Simulation summary

According to r²SCAN, rhombohedral FrBe2BO3F2 (R32) ((0001) biaxial strain, ε = -2%) has a lattice strain Δd/d_0 of the (0001) planes of 2.321 %.
According to r²SCAN, rhombohedral HgCd4SeTe4 (R3m) ((0001) biaxial strain, ε = +0.75%) has a lattice strain Δd/d_0 of the (0001) planes of -0.614 %.
According to r²SCAN, rhombohedral CdAlSbSe (R3m) ((0001) biaxial strain, ε = -1.2%) has a lattice strain Δd/d_0 of the (0001) planes of 0.775 %.
According to r²SCAN, K2BaSrI6 (R3) (-1.5% biaxial strain in the (0001) plane) has a lattice strain Δd/d_0 of the (0001) planes of 2.099 %.
According to HSE06, trigonal K3Ta2BiO9 (P-3m1) ((0001) biaxial strain, ε = +0.75%) has a lattice strain Δd/d_0 of the (0001) planes of -0.560 %.
According to HSE06, Ba2SrMn2O8 (R-3m) (+0.75% biaxial strain in the (0001) plane) has a lattice strain Δd/d_0 of the (0001) planes of -0.535 %.
According to r²SCAN+D3(BJ), rhombohedral TeSe2 (R-3m) ((0001) biaxial strain, ε = +1%) has a lattice strain Δd/d_0 of the (0001) planes of -0.904 %.
At the r²SCAN level, trigonal InAlP2 (P3m1) ((0001) biaxial strain, ε = -1.5%) shows a lattice strain Δd/d_0 of the (0001) planes of 0.740 %.
According to HSE06, ZnInAsSe (R3m) (+0.5% biaxial strain in the (0001) plane) has a lattice strain Δd/d_0 of the (0001) planes of -0.305 %.
According to r²SCAN, MAX-phase Nb2GaC ((0001) biaxial strain, ε = +1.5%) has a lattice strain Δd/d_0 of the (0001) planes of -1.444 %.
According to r²SCAN, Cd3HgSb4As4 (R3m) (+4.5% biaxial strain in the (0001) plane) has a lattice strain Δd/d_0 of the (0001) planes of -2.481 %.
According to r²SCAN, rhombohedral InAl4N5 (R-3m) ((0001) biaxial strain, ε = +0.8%) has a lattice strain Δd/d_0 of the (0001) planes of -0.189 %.
According to r²SCAN+rVV10, trigonal Zr3SSeTe4 (P3m1) ((0001) biaxial strain, ε = -1%) has a lattice strain Δd/d_0 of the (0001) planes of 0.595 %.
At the r²SCAN level, trigonal ScInAlN3 (P3m1) ((0001) biaxial strain, ε = -1%) shows a lattice strain Δd/d_0 of the (0001) planes of 0.417 %.
According to HSE06, rhombohedral ScInS2 (R-3m) ((0001) biaxial strain, ε = -1%) has a lattice strain Δd/d_0 of the (0001) planes of 0.537 %.
According to r²SCAN, trigonal MgYAu2Cd2 (P-3m1) ((0001) biaxial strain, ε = +1.5%) has a lattice strain Δd/d_0 of the (0001) planes of -1.191 %.
According to r²SCAN, CdHg2Zn2Se5 (R3m) (+3.6% biaxial strain in the (0001) plane) has a lattice strain Δd/d_0 of the (0001) planes of -2.732 %.
At the r²SCAN level, trigonal In4Al2AsSb5 (P3m1) ((0001) biaxial strain, ε = +1%) shows a lattice strain Δd/d_0 of the (0001) planes of -0.578 %.
According to r²SCAN, rhombohedral SiGe3 (R3m) ((0001) biaxial strain, ε = +1.5%) has a lattice strain Δd/d_0 of the (0001) planes of -0.489 %.
At the r²SCAN level, rhombohedral InGa3AlSb5 (R3m) ((0001) biaxial strain, ε = -1%) shows a lattice strain Δd/d_0 of the (0001) planes of 0.488 %.
According to r²SCAN, trigonal CsNaMoCl6 (P312) ((0001) biaxial strain, ε = +1.2%) has a lattice strain Δd/d_0 of the (0001) planes of -1.325 %.
According to r²SCAN, rhombohedral PdAu2Zn2 (R-3m) ((0001) biaxial strain, ε = -1%) has a lattice strain Δd/d_0 of the (0001) planes of 1.311 %.
At the r²SCAN level, rhombohedral In4GaP2Sb3 (R3m) ((0001) biaxial strain, ε = +2%) shows a lattice strain Δd/d_0 of the (0001) planes of -1.121 %.
At the r²SCAN level, ilmenite-type ZnSnO3 (R-3) ((0001) biaxial strain, ε = -1.5%) shows a lattice strain Δd/d_0 of the (0001) planes of 1.369 %.